{"formula": "Rb3CeSc3Se8", "sg": "R-3m", "xc": "r2SCAN+rVV10", "field gradient Vzz (Sc) [×10²¹ V/m²]": -0.34, "field gradient's asymmetry (Sc)": 0.90, "quadrupole coupling size (Sc) [MHz]": 1.81, "highest NQR line (Sc) [MHz]": 0.355}